Computed values

ordered TlAl$_{0.5}$In$_{0.5}$Se$_2$ (I-42m, #121) / PW91 (remark: doubtful: it includes the strain energy of another functional's geometry) / energy of mixing from TlInSe2 and TlAlSe2 in the I4/mcm structure 1.979 meV/atom